Relaxed structures from a DFT study of interstitial Cr at the Frank partial of vacancy type in Si (Fd-3m)

They can include metastable forms and reference structures, such as a clean host or a free molecule. Learned potentials proposed many of the starting structures, and made any amorphous part.

The defect in the dipole's cell (CrSi616, net moment 4 μB), relaxed in r2SCAN:
617
Lattice="21.269 -20.057 -2.2998 19.0102 20.057 1.6686 0 0 15.3992" pbc="T T T"
Si 29.563 -3.316 -0.674
Si 31.861 -7.134 -0.574
Si 34.03 -6.115 -0.591
Si 34.043 -3.729 -0.611
Si 36.253 -2.809 -0.604
Si 29.702 -10.644 -0.455
Si 27.479 -4.505 -0.452
Si 22.961 -13.404 -0.35
Si 23 -11.053 -0.362
Si 25.231 -10.195 -0.396
Si 25.266 -7.84 -0.405
Si 20.735 -7.297 -0.361
Si 27.458 -6.867 -0.45
Si 20.733 -4.99 -0.363
Si 22.935 -4.222 -0.378
Si 18.632 -1.135 -0.377
Si 18.371 -17.29 -0.296
Si 20.656 -16.539 -0.321
Si 20.701 -14.188 -0.322
Si 16.169 -13.283 -0.274
Si 16.19 -10.924 -0.277
Si 18.472 -10.327 -0.32
Si 18.495 -8.01 -0.335
Si 14.018 -6.854 -0.287
Si 14.041 -4.524 -0.328
Si 16.352 -4.159 -0.348
Si 22.773 -1.941 -0.31
Si 24.885 -1.114 -0.26
Si 11.747 -9.668 -0.177
Si 11.724 -7.287 -0.151
Si 24.846 1.153 -0.171
Si 7.337 -6.023 -0.07
Si 27.122 1.403 -0.072
Si 7.372 -3.615 -0.031
Si 9.648 -2.874 -0.038
Si 2.769 -0.383 0.072
Si 0.509 0.385 0.064
Si 7.292 0.434 0.141
Si 9.534 -0.35 0.251
Si 30.674 -0.367 0.949
Si 32.973 -0.613 1.24
Si 30.721 -6.418 1.346
Si 30.722 -4.013 1.296
Si 32.932 -3.016 1.335
Si 13.198 -1.359 1.269
Si 15.479 -1.139 1.423
Si 39.61 -0.387 1.352
Si 37.33 0.378 1.356
Si 32.843 3.739 1.439
Si 32.904 6.15 1.449
Si 26.343 -13.286 1.54
Si 26.374 -10.915 1.522
Si 28.563 -9.937 1.476
Si 28.601 -7.559 1.461
Si 24.116 -7.159 1.529
Si 24.125 -4.825 1.534
Si 26.324 -3.897 1.505
Si 15.457 1.124 1.519
Si 30.472 3.533 1.549
Si 28.517 7.477 1.505
Si 28.493 9.836 1.529
Si 21.817 -17.298 1.596
Si 24.082 -16.504 1.581
Si 17.272 -14.13 1.641
Si 24.109 -14.144 1.57
Si 19.555 -13.434 1.606
Si 19.6 -11.09 1.6
Si 21.856 -10.329 1.568
Si 21.887 -7.993 1.559
Si 15.115 -7.706 1.635
Si 17.408 -7.218 1.594
Si 17.435 -4.923 1.579
Si 19.658 -4.215 1.569
Si 12.965 -3.639 1.597
Si 19.652 -1.91 1.56
Si 21.801 -1.138 1.619
Si 17.568 1.942 1.593
Si 26.24 4.622 1.646
Si 26.248 6.957 1.619
Si 24.063 10.997 1.627
Si 24.075 13.358 1.637
Si 12.841 -10.568 1.736
Si 15.115 -10.043 1.656
Si 26.112 -1.593 1.653
Si 21.751 1.162 1.665
Si 17.366 4.218 1.675
Si 23.949 4.206 1.655
Si 12.772 4.393 1.737
Si 19.563 5.002 1.664
Si 19.544 7.309 1.676
Si 14.985 7.779 1.713
Si 21.778 8.045 1.657
Si 15.014 10.137 1.719
Si 21.786 10.364 1.657
Si 17.236 11.029 1.693
Si 17.26 13.383 1.698
Si 19.512 14.183 1.677
Si 19.533 16.535 1.69
Si 21.806 17.292 1.679
Si 8.395 -6.95 1.841
Si 10.648 -6.339 1.801
Si 10.656 -3.927 1.845
Si 23.901 1.93 1.759
Si 12.795 6.766 1.752
Si 10.561 10.532 1.758
Si 3.952 -3.546 1.926
Si 6.223 -2.793 1.913
Si 27.774 0.181 1.901
Si 10.684 3.126 1.934
Si 6.205 3.643 1.942
Si 6.218 6.031 1.913
Si 8.403 7.016 1.875
Si 6.17 -0.386 2.042
Si 3.926 0.402 1.998
Si 3.963 2.791 1.957
Si 10.561 0.668 2.234
Si 30.044 1.381 2.281
Si 29.59 -1.11 2.881
Si 12.616 -0.116 3.137
Si 29.51 -3.455 3.235
Si 31.845 -7.12 3.293
Si 34.02 -6.119 3.287
Si 34.032 -3.737 3.282
Si 36.233 -2.809 3.258
Si 36.127 -0.41 3.278
Si 33.793 0.358 3.29
Si 33.916 2.812 3.344
Si 36.214 3.548 3.297
Si 29.697 -10.639 3.402
Si 25.251 -7.868 3.447
Si 27.436 -6.924 3.401
Si 27.441 -4.587 3.413
Si 16.482 -1.892 3.369
Si 14.244 1.576 3.438
Si 31.856 7.118 3.393
Si 18.38 -17.29 3.536
Si 20.66 -16.539 3.521
Si 20.701 -14.189 3.524
Si 22.959 -13.409 3.498
Si 22.995 -11.062 3.488
Si 18.48 -10.319 3.531
Si 25.223 -10.214 3.454
Si 18.507 -8 3.516
Si 20.749 -7.282 3.491
Si 20.757 -4.972 3.489
Si 14.042 -4.521 3.524
Si 16.353 -4.157 3.503
Si 22.966 -4.196 3.475
Si 22.859 -1.905 3.531
Si 18.628 -1.133 3.47
Si 18.584 1.165 3.521
Si 29.566 4.413 3.531
Si 29.559 6.715 3.484
Si 25.156 10.147 3.548
Si 27.421 10.732 3.487
Si 16.171 -13.28 3.572
Si 16.199 -10.921 3.572
Si 14.02 -6.85 3.566
Si 24.991 -1.072 3.606
Si 20.729 1.94 3.58
Si 27.324 3.802 3.581
Si 13.976 3.854 3.637
Si 20.661 4.245 3.586
Si 16.166 4.805 3.61
Si 22.873 4.973 3.584
Si 16.155 7.129 3.631
Si 22.881 7.273 3.58
Si 25.163 7.804 3.558
Si 18.378 7.987 3.607
Si 18.39 10.319 3.613
Si 20.64 11.099 3.588
Si 13.892 13.224 3.647
Si 20.662 13.438 3.595
Si 16.109 14.122 3.626
Si 22.937 14.149 3.572
Si 16.119 16.489 3.629
Si 18.374 17.292 3.619
Si 11.749 -9.661 3.683
Si 11.727 -7.282 3.704
Si 24.971 1.2 3.687
Si 11.658 7.454 3.69
Si 11.694 9.838 3.685
Si 13.87 10.849 3.65
Si 7.337 -6.023 3.785
Si 7.372 -3.615 3.821
Si 9.648 -2.874 3.812
Si 27.299 1.464 3.785
Si 9.546 6.294 3.802
Si 2.777 -0.385 3.909
Si 0.52 0.383 3.892
Si 7.346 2.865 3.87
Si 9.536 3.87 3.853
Si 7.293 0.435 3.992
Si 9.534 -0.349 4.102
Cr 30.269 0.61 4.611
Si 13.195 -1.358 5.119
Si 30.708 -6.423 5.234
Si 30.715 -4.025 5.18
Si 32.86 -2.952 5.184
Si 39.639 -0.389 5.171
Si 37.376 0.38 5.153
Si 28.56 -9.933 5.338
Si 28.592 -7.556 5.327
Si 15.476 -1.138 5.271
Si 32.596 -0.541 5.253
Si 30.531 3.096 5.259
Si 32.814 3.742 5.265
Si 32.912 6.143 5.291
Si 21.818 -17.296 5.442
Si 24.082 -16.502 5.431
Si 24.11 -14.142 5.42
Si 26.343 -13.284 5.393
Si 26.373 -10.913 5.377
Si 21.861 -10.324 5.419
Si 21.894 -7.989 5.412
Si 17.402 -7.226 5.443
Si 24.123 -7.154 5.382
Si 17.433 -4.93 5.427
Si 24.138 -4.822 5.394
Si 19.656 -4.218 5.415
Si 26.335 -3.89 5.359
Si 12.964 -3.639 5.448
Si 19.661 -1.914 5.394
Si 21.812 -1.143 5.444
Si 15.457 1.125 5.367
Si 17.568 1.943 5.44
Si 28.508 7.522 5.44
Si 28.488 9.868 5.428
Si 17.284 -14.123 5.484
Si 19.564 -13.428 5.455
Si 19.605 -11.086 5.45
Si 15.105 -10.064 5.505
Si 15.109 -7.722 5.485
Si 26.259 -1.575 5.492
Si 21.776 1.157 5.498
Si 17.365 4.219 5.524
Si 23.952 4.21 5.514
Si 26.245 4.611 5.519
Si 19.562 5.003 5.515
Si 26.25 6.95 5.486
Si 19.543 7.309 5.527
Si 21.777 8.045 5.51
Si 21.786 10.364 5.509
Si 17.235 11.028 5.542
Si 24.063 10.999 5.481
Si 17.259 13.381 5.545
Si 24.075 13.359 5.49
Si 19.511 14.182 5.525
Si 19.532 16.532 5.536
Si 21.805 17.29 5.526
Si 12.829 -10.599 5.587
Si 23.929 1.932 5.589
Si 12.77 4.395 5.588
Si 12.794 6.768 5.603
Si 14.983 7.78 5.565
Si 15.012 10.138 5.571
Si 10.553 10.542 5.618
Si 8.392 -6.939 5.706
Si 10.647 -6.338 5.654
Si 10.656 -3.926 5.696
Si 27.961 0.123 5.717
Si 8.401 7.02 5.729
Si 3.951 -3.545 5.775
Si 6.222 -2.79 5.762
Si 3.923 0.403 5.844
Si 3.962 2.792 5.806
Si 10.683 3.127 5.785
Si 6.204 3.644 5.792
Si 6.216 6.032 5.764
Si 6.167 -0.383 5.891
Si 10.562 0.669 6.085
Si 30.078 -0.717 6.746
Si 12.617 -0.115 6.988
Si 33.987 0.376 7.013
Si 34.021 -6.095 7.129
Si 34.017 -3.7 7.109
Si 29.625 -3.167 7.088
Si 36.241 -2.808 7.094
Si 36.241 -0.41 7.063
Si 33.965 2.816 7.136
Si 36.243 3.561 7.135
Si 31.855 -7.123 7.154
Si 16.483 -1.895 7.211
Si 29.622 4.109 7.23
Si 31.856 7.075 7.235
Si 22.969 -13.396 7.349
Si 23.008 -11.044 7.339
Si 29.7 -10.64 7.257
Si 25.24 -10.179 7.306
Si 25.282 -7.819 7.302
Si 20.737 -7.296 7.339
Si 27.475 -6.823 7.26
Si 20.742 -4.988 7.337
Si 27.523 -4.439 7.269
Si 16.349 -4.162 7.349
Si 22.946 -4.216 7.321
Si 18.631 -1.137 7.306
Si 14.245 1.576 7.286
Si 29.6 6.501 7.301
Si 18.391 -17.282 7.384
Si 20.669 -16.531 7.372
Si 20.71 -14.18 7.375
Si 16.164 -13.309 7.42
Si 16.185 -10.945 7.42
Si 18.469 -10.335 7.38
Si 18.495 -8.015 7.365
Si 14.015 -6.86 7.414
Si 14.039 -4.529 7.373
Si 22.845 -1.929 7.356
Si 24.977 -1.124 7.387
Si 18.592 1.161 7.359
Si 20.739 1.935 7.413
Si 27.346 3.69 7.423
Si 20.659 4.241 7.434
Si 22.869 4.972 7.436
Si 22.878 7.272 7.434
Si 25.159 7.801 7.411
Si 25.154 10.146 7.401
Si 27.415 10.749 7.362
Si 20.639 11.1 7.438
Si 20.661 13.438 7.444
Si 22.936 14.151 7.422
Si 11.747 -9.681 7.529
Si 24.977 1.143 7.498
Si 13.977 3.853 7.486
Si 16.166 4.804 7.459
Si 16.155 7.129 7.481
Si 11.656 7.455 7.542
Si 18.377 7.987 7.456
Si 11.692 9.839 7.539
Si 18.389 10.319 7.462
Si 13.871 10.844 7.507
Si 13.896 13.215 7.505
Si 16.112 14.117 7.474
Si 16.123 16.483 7.473
Si 18.378 17.29 7.464
Si 11.722 -7.296 7.552
Si 7.333 -6.011 7.638
Si 27.282 1.352 7.621
Si 7.37 -3.607 7.673
Si 9.647 -2.872 7.662
Si 0.521 0.385 7.734
Si 7.345 2.866 7.721
Si 9.534 3.87 7.704
Si 9.545 6.294 7.654
Si 2.777 -0.382 7.756
Si 7.292 0.436 7.842
Si 9.534 -0.348 7.952
Si 30.799 0.376 8.794
Si 30.742 -3.936 9.02
Si 32.909 -2.892 9.037
Si 13.2 -1.36 8.968
Si 33.003 -0.442 8.978
Si 39.652 -0.385 9.021
Si 37.398 0.387 9
Si 30.718 -6.369 9.07
Si 15.482 -1.14 9.117
Si 30.605 2.951 9.089
Si 32.87 3.668 9.099
Si 32.901 6.095 9.135
Si 26.345 -13.276 9.242
Si 26.379 -10.901 9.226
Si 28.563 -9.913 9.183
Si 28.606 -7.524 9.173
Si 24.118 -7.151 9.231
Si 24.131 -4.823 9.237
Si 26.323 -3.875 9.213
Si 19.653 -1.921 9.233
Si 15.462 1.123 9.211
Si 28.534 7.418 9.237
Si 21.818 -17.292 9.297
Si 24.082 -16.498 9.283
Si 17.29 -14.122 9.338
Si 24.113 -14.137 9.271
Si 19.569 -13.426 9.306
Si 19.604 -11.086 9.3
Si 21.86 -10.323 9.268
Si 21.889 -7.99 9.26
Si 15.1 -7.736 9.333
Si 17.393 -7.236 9.292
Si 17.423 -4.938 9.275
Si 19.645 -4.226 9.262
Si 12.963 -3.641 9.296
Si 21.804 -1.154 9.274
Si 21.772 1.147 9.334
Si 17.574 1.939 9.28
Si 23.958 4.183 9.347
Si 26.255 4.576 9.339
Si 26.258 6.918 9.319
Si 28.501 9.798 9.255
Si 24.059 10.999 9.33
Si 24.074 13.36 9.34
Si 12.82 -10.625 9.433
Si 15.095 -10.081 9.353
Si 26.104 -1.581 9.363
Si 23.928 1.902 9.403
Si 17.365 4.214 9.371
Si 12.771 4.391 9.437
Si 19.56 5 9.362
Si 19.541 7.307 9.375
Si 14.985 7.776 9.416
Si 21.773 8.045 9.359
Si 15.015 10.133 9.423
Si 21.783 10.365 9.359
Si 17.236 11.028 9.392
Si 17.261 13.381 9.394
Si 19.512 14.183 9.374
Si 19.534 16.534 9.384
Si 21.806 17.293 9.375
Si 8.393 -6.952 9.54
Si 10.646 -6.342 9.5
Si 10.655 -3.928 9.544
Si 12.796 6.763 9.451
Si 10.558 10.539 9.476
Si 3.95 -3.543 9.624
Si 6.22 -2.786 9.613
Si 10.684 3.125 9.635
Si 6.203 3.644 9.643
Si 6.217 6.033 9.616
Si 8.402 7.019 9.582
Si 6.166 -0.381 9.741
Si 27.726 0.122 9.652
Si 3.921 0.405 9.693
Si 3.96 2.794 9.657
Si 10.563 0.667 9.936
Si 29.727 -0.704 10.608
Si 12.622 -0.117 10.836
Si 29.594 -3.186 10.927
Si 36.305 -0.405 10.938
Si 34.082 0.398 10.924
Si 31.866 -7.12 10.978
Si 34.03 -6.086 10.971
Si 34.04 -3.685 10.959
Si 36.264 -2.803 10.951
Si 33.998 2.82 11.016
Si 36.266 3.568 10.993
Si 29.702 -10.636 11.098
Si 25.279 -7.82 11.148
Si 27.472 -6.826 11.107
Si 27.508 -4.446 11.115
Si 16.488 -1.896 11.061
Si 14.253 1.574 11.133
Si 29.61 3.994 11.077
Si 29.603 6.427 11.122
Si 31.849 7.04 11.078
Si 20.667 -16.53 11.23
Si 20.71 -14.179 11.227
Si 22.969 -13.395 11.2
Si 23.008 -11.044 11.188
Si 18.462 -10.341 11.229
Si 25.239 -10.179 11.155
Si 18.487 -8.022 11.214
Si 20.727 -7.304 11.188
Si 20.73 -4.998 11.184
Si 14.037 -4.53 11.221
Si 16.347 -4.162 11.199
Si 22.93 -4.226 11.167
Si 22.765 -1.945 11.221
Si 18.638 -1.14 11.154
Si 18.589 1.159 11.205
Si 25.163 7.789 11.245
Si 25.156 10.136 11.242
Si 27.42 10.727 11.18
Si 18.388 -17.279 11.252
Si 16.156 -13.317 11.272
Si 16.179 -10.952 11.271
Si 14.013 -6.861 11.262
Si 24.869 -1.123 11.271
Si 20.735 1.93 11.252
Si 27.31 3.684 11.273
Si 13.979 3.85 11.335
Si 20.659 4.236 11.278
Si 16.168 4.798 11.309
Si 22.872 4.959 11.27
Si 16.158 7.123 11.33
Si 22.881 7.262 11.273
Si 18.378 7.985 11.306
Si 18.39 10.318 11.311
Si 20.638 11.1 11.288
Si 13.899 13.226 11.346
Si 20.661 13.439 11.294
Si 16.116 14.121 11.322
Si 22.935 14.153 11.271
Si 16.126 16.487 11.318
Si 18.381 17.294 11.311
Si 11.745 -9.683 11.371
Si 11.721 -7.298 11.398
Si 24.861 1.144 11.38
Si 11.661 7.446 11.391
Si 11.702 9.827 11.386
Si 13.873 10.849 11.352
Si 7.334 -6.019 11.478
Si 7.37 -3.611 11.518
Si 9.647 -2.873 11.511
Si 27.138 1.378 11.515
Si 9.547 6.29 11.503
Si 2.779 -0.381 11.608
Si 0.527 0.388 11.589
Si 7.344 2.865 11.571
Si 9.535 3.867 11.554
Si 7.289 0.436 11.694
Si 9.532 -0.35 11.802
Si 30.708 0.317 12.604
Si 30.747 -3.994 12.832
Si 13.206 -1.36 12.817
Si 32.94 -0.46 12.795
Si 30.729 -6.406 12.896
Si 32.898 -2.913 12.88
Si 39.669 -0.385 12.885
Si 37.426 0.391 12.876
Si 28.563 -9.923 13.027
Si 28.606 -7.539 13.013
Si 15.488 -1.139 12.968
Si 30.585 2.916 12.975
Si 32.852 3.656 12.959
Si 32.89 6.086 12.991
Si 28.524 7.432 13.042
Si 24.081 -16.502 13.134
Si 24.111 -14.141 13.121
Si 26.344 -13.28 13.091
Si 19.6 -11.089 13.149
Si 26.377 -10.907 13.073
Si 21.856 -10.328 13.117
Si 21.884 -7.994 13.108
Si 17.394 -7.233 13.142
Si 24.112 -7.156 13.078
Si 17.423 -4.936 13.125
Si 24.116 -4.828 13.083
Si 19.644 -4.226 13.114
Si 26.302 -3.886 13.054
Si 12.966 -3.64 13.145
Si 19.634 -1.921 13.1
Si 15.467 1.124 13.063
Si 17.581 1.938 13.133
Si 28.496 9.806 13.078
Si 21.816 -17.295 13.152
Si 17.278 -14.125 13.193
Si 19.561 -13.431 13.156
Si 15.097 -10.071 13.202
Si 15.102 -7.729 13.182
Si 26.055 -1.593 13.204
Si 21.779 -1.151 13.152
Si 21.72 1.149 13.201
Si 17.368 4.213 13.222
Si 23.942 4.194 13.2
Si 26.238 4.59 13.188
Si 19.563 4.998 13.209
Si 26.249 6.929 13.166
Si 19.544 7.305 13.224
Si 21.778 8.041 13.203
Si 21.785 10.361 13.205
Si 17.238 11.027 13.241
Si 24.061 10.997 13.173
Si 17.263 13.381 13.242
Si 24.074 13.358 13.186
Si 19.514 14.184 13.224
Si 19.534 16.535 13.233
Si 21.806 17.294 13.225
Si 12.821 -10.607 13.281
Si 10.647 -6.34 13.347
Si 23.858 1.919 13.282
Si 12.774 4.387 13.286
Si 12.799 6.759 13.301
Si 14.987 7.774 13.262
Si 15.018 10.131 13.266
Si 10.562 10.54 13.309
Si 8.395 -6.949 13.383
Si 10.657 -3.927 13.393
Si 8.402 7.021 13.427
Si 3.949 -3.545 13.475
Si 6.221 -2.791 13.462
Si 27.671 0.103 13.489
Si 3.96 2.793 13.508
Si 10.686 3.122 13.484
Si 6.203 3.644 13.493
Si 6.217 6.034 13.464
Si 6.161 -0.384 13.594
Si 3.913 0.404 13.55
Si 10.565 0.665 13.784
Si 29.64 -0.913 14.316
Si 12.623 -0.117 14.684
Si 36.263 -0.407 14.778
Si 34.021 0.377 14.765
Si 16.484 -1.893 14.919
Si 33.946 2.813 14.893
Si 36.232 3.56 14.857
Si 29.562 4.132 14.88
Si 29.579 6.518 14.943
Si 31.845 7.063 14.925
Si 14.254 1.574 14.983
Si 27.42 10.734 15.019
Si 18.58 1.163 15.071
Si 20.724 1.937 15.129
Si 27.293 3.714 15.122
Si 20.658 4.242 15.132
Si 22.869 4.97 15.127
Si 22.88 7.271 15.126
Si 25.161 7.803 15.094
Si 25.155 10.147 15.089
Si 20.64 11.099 15.136
Si 20.661 13.439 15.144
Si 22.936 14.15 15.121
Si 13.98 3.851 15.186
Si 16.169 4.801 15.158
Si 16.158 7.127 15.18
Si 11.66 7.448 15.235
Si 18.38 7.985 15.155
Si 11.7 9.83 15.228
Si 18.391 10.319 15.162
Si 13.876 10.843 15.194
Si 13.905 13.216 15.185
Si 16.12 14.118 15.172
Si 16.136 16.484 15.173
Si 18.387 17.294 15.165
Si 9.548 6.29 15.348
Si 7.346 2.864 15.419
Si 9.536 3.867 15.401
